Calculated properties

Compound; System; Theory; Remark; net Ru GPC at 400 °C [atoms/nm²]
Ru growth on Ru(0001) by thermal ALD with alternating pulses of Ru(DMPD)2 and HCOOH; doses: 10 Pa for 2 s then 100 Pa for 10 s, with 5 s purges, dmpd: 2,4-dimethylpentadienyl; a mean-field microkinetic model on rev-vdW-DF2 (worse than guessing on published processes); "this model missed its lab check; the model has no sink for the precursor's carbon, so any that stays limits growth; self-limited growth"; 1.2